Simulation summary

CF(ads) on clean Co(0001) (intact molecule, surface coverage 1.19 nm^-2) was studied in vdW-DF2, where its shortest bond from adsorbate C to surface Co equals 1.90 Å.